- orthorhombic barium fluoride in Pnma: DFT-PBE theoretical minimum direct band gap 6.954 eV [expt.: BaF2 (fluorite, Fm-3m): smallest direct gap 11.0 eV (single crystal, Γ15-Γ1 interband transition, above exciton peak, reflection spectra)]
- WMoO6 in Pm, sheet, 1 layer: HSE06@PBE theoretical minimum direct band gap 3.708 eV
- ZrSn₂S₆ in C2/m, sheet, 2 layers thick: HSE06@PBE theoretical minimum direct band gap 2.296 eV
- MoSeTe in P3̄m1: DFT (LDA) theoretical minimum direct band gap 1.212 eV
- scheelite-type hafnium germanate: DFT-PBE theoretical minimum direct band gap 4.074 eV
- Ir₂SbAsS₂ in P2₁: PBE0@PBE theoretical minimum direct band gap 3.068 eV
- (001)-oriented ordered Hf₀.₅Ti₀.₅O₂ surface in P2/c, 5.0 Å thick: hybrid DFT (HSE06) theoretical minimum direct band gap 4.440 eV
- (010)-oriented Sb₂STe₂ surface in C2/m, 8.3 Å thick: hybrid DFT (HSE06) (remark: doubtful: the cells may differ in a second way, such as a distortion that only some of them made, so their differences needn't come from the stated change) theoretical minimum direct band gap 1.755 eV